DFT results

Within PBEsol+U, CdCo2O3 (C2/m, monoclinic) (+2% isotropic strain within the (001) plane) is found to have a largest local magnetic moment (spin contribution) of 2.694 μB.
Within r²SCAN, RbNa2V3O9 (P-1, triclinic) is found to have a largest local magnetic moment (spin contribution) of 0.000 μB.
Within r²SCAN, Rb2InMnF6 (P-3m1, trigonal) is found to have a largest local magnetic moment (spin contribution) of 4.590 μB.
Y2CrMnO6 (P2_1/c, monoclinic) was studied in PBE+U, where its largest local magnetic moment (spin contribution) equals 3.870 μB.
VNb3S4Se4 (P-3m1, trigonal) was studied in PBE+D3(BJ) (remark: doubtful), where its largest local magnetic moment (spin contribution) equals 0.639 μB.
In experiments on Co3O4 (Fd-3m), the ordered moment is 3.26 μB (spinel, for Co, 4.2 K, Co2+ on tetrahedral A sites). spinel cobalt(II,III) oxide was studied in AM05 (remark: not the ground state), where its largest local magnetic moment (spin contribution) equals 2.268 μB.
EuGa2B2O7 (Cmcm, orthorhombic) was studied in PBE+U, where its largest local magnetic moment (spin contribution) equals 6.740 μB.
Within LAK, LiFeHf2O6 (Amm2, orthorhombic) (remark: not the ground state) is found to have a largest local magnetic moment (spin contribution) of 4.071 μB.
BaMnAsCl (Cm, monoclinic) (+3.6% isotropic strain within the (001) plane) was studied in DFT-LDA, where its largest local magnetic moment (spin contribution) equals 3.944 μB.
Within LDA+U, MnFeC2O6 (R-3, rhombohedral) (+3% isotropic strain within the (0001) plane) is found to have a largest local magnetic moment (spin contribution) of 4.686 μB.
Within HSE, ZnMnSeTe (Pm, monoclinic) is found to have a largest local magnetic moment (spin contribution) of 4.393 μB.
Cs3VGe2O7 (C2/c) was studied in r²SCAN, where its largest local magnetic moment (spin contribution) equals 1.820 μB.